Computed values

With HSE12s, we obtain for CaAuAs(11-20) in P-6m2, hexagonal (15.2-Å-thick slab) (remark: doubtful: it includes the strain energy of another functional's geometry) a surface energy γ of 0.81 J m-2.

With DFT (PBEsol), we obtain for the (100) surface of Li4OBr2 in I4/mmm (7.8 Å film) a surface energy γ of 0.38 J m-2.

Calculations on RbO2F2(1 0 0) in C2/m, monoclinic (10.0-Å-thick slab) with MS-B86bl (remark: doubtful: it includes the strain energy of another functional's geometry) yield a surface energy γ of 0.12 J m-2.

Calculations on hafnium digermanide(0001) in P6222, hexagonal (21.0-Å-thick slab) with HSEsol (remark: doubtful: it includes the strain energy of another functional's geometry) yield a surface energy γ of 1.90 J m-2.

Calculations on Ta2NiGe(0 1 0) in P21/m, monoclinic (3.6-Å-thick slab) with DFT (PBEsol) yield a surface energy γ of 2.49 J m-2.

With SevenNet-l3i5 (machine-learned potential), we obtain for InTeS2(11-20) in R-3m, rhombohedral (7.5-Å-thick slab) a surface energy γ of 0.13 J m-2.

With r2SCAN meta-GGA, we obtain for the (110) surface of V3Se4 in C2/m (6.4 Å film) (remark: not the ground state) a surface energy γ of 0.76 J m-2.

With MACE-MPA-0 (machine-learned potential), we obtain for RuCoNi(1 0 0) in C2/m, monoclinic (10.5-Å-thick slab) a surface energy γ of 2.49 J m-2.

With r2SCAN meta-GGA, we obtain for strontium hexafluorotitanate(11-20) in R-3m, rhombohedral (14.3-Å-thick slab) a surface energy γ of 0.19 J m-2.

Calculations on the (100) surface of LuBiO3 in Pnma (9.1 Å film) with HSE06 hybrid DFT yield a surface energy γ of 0.88 J m-2.

With DFT (PBEsol), we obtain for Ti5NbCo6(0 1 0) in Immm, orthorhombic (9.7-Å-thick slab) a surface energy γ of 3.00 J m-2.

Calculations on CaPd4Sn2(1 0 1) in I4/mcm, tetragonal (11.6-Å-thick slab) with r2SCAN meta-GGA yield a surface energy γ of 1.17 J m-2.

Calculations on Mn2Rh3Sb(10-10) in P-3m1, trigonal (11.3-Å-thick slab) with HSE06 hybrid DFT (remark: doubtful: it includes the strain energy of another functional's geometry) yield a surface energy γ of 1.81 J m-2.

With r2SCAN meta-GGA, we obtain for the (100) surface of Li2AcBS4 in I-42m (12.6 Å film) a surface energy γ of 0.76 J m-2.

Calculations on the (110) surface of RhCu4Al5 in P4/m (13.9 Å film) with HISS (remark: doubtful: it includes the strain energy of another functional's geometry) yield a surface energy γ of 1.63 J m-2.

With r2SCAN+D3(BJ), we obtain for CaSc2Zn9(1 0 0) in C2/m, monoclinic (4.3-Å-thick slab) a surface energy γ of 1.51 J m-2.

With HSE12, we obtain for ZrPd5Ag2(1 0 0) in I4/mmm, tetragonal (8.1-Å-thick slab) (remark: doubtful: it includes the strain energy of another functional's geometry) a surface energy γ of 1.44 J m-2.

With DFT (PBEsol), we obtain for CsAcS2(11-20) in R-3m, rhombohedral (6.6-Å-thick slab) a surface energy γ of 0.66 J m-2.

Calculations on hafnium germanate(1 0 0) in P-421m, tetragonal (4.6-Å-thick slab) with r2SCAN meta-GGA yield a surface energy γ of 1.20 J m-2.

Calculations on BaCa4Zn(1 1 0) in P4/mmm, tetragonal (10.8-Å-thick slab) with DFT-LDA (remark: doubtful: it includes the strain energy of another functional's geometry) yield a surface energy γ of 0.53 J m-2.

Calculations on calcium silicon nitride(1 1 0) in I-42d, tetragonal (3.7-Å-thick slab) with PET-OMat-S (machine-learned potential) yield a surface energy γ of 1.38 J m-2.

Calculations on Cs2RbI3(1 0 0) in Immm, orthorhombic (10.6-Å-thick slab) with HSE06 hybrid DFT yield a surface energy γ of 0.14 J m-2.

With PBEsol+SOC, we obtain for MnFe2Co3(0 1 0) in Cmmm, orthorhombic (4.0-Å-thick slab) a surface energy γ of 2.53 J m-2.

Calculations on Ru3Ir(0001) in P63/mmc, hexagonal (8.6-Å-thick slab) with DFT (PBEsol) yield a surface energy γ of 3.00 J m-2.